First-principles data

| Formula | Symmetry | System | Method | Remark | Result |
|---|---|---|---|---|---|
| MgCe₂Cu₂ | P4/mbm | - | PBEsol+SOC | doubtful | maximum atom-resolved spin moment 0.149 μ_B; largest magnitude of the atomic orbital moment μL 0.103 μ_B |
| CeIrIn₅ | P4/mmm | Mn atom occupying an Ir lattice site, 1/4 substitution | DFT-r2SCAN | - | maximum atom-resolved spin moment 3.246 μ_B |
| CsCuF₃(100) | P4/mbm | film thickness 6.4 Å | r2SCAN+rVV10 | - | maximum atom-resolved spin moment 0.763 μ_B |
| Gd2OS2 | P21/c | (110) surface, 10.6 Å film | DFT-r2SCAN | - | maximum atom-resolved spin moment 6.929 μ_B |
| Ba2HoTaO6 | I4/m | - | DFT-r2SCAN | - | maximum atom-resolved spin moment 3.881 μ_B |
| Np2Pd2In | P4/mbm | Ga substituting for In, 1 in 6 | DFT-r2SCAN | not the ground state | maximum atom-resolved spin moment 3.815 μ_B |
| Co₇Ge₃Si | P3m1 | Cu atom occupying a Co lattice site (next to 6 Co, 2 Ge and 3 Si), 1/21 substitution | DFT-r2SCAN | - | maximum atom-resolved spin moment 1.807 μ_B |
| AuCoS2 | R-3m | (10-10) surface, 3.8 Å film | DFT-r2SCAN | - | maximum atom-resolved spin moment 2.131 μ_B |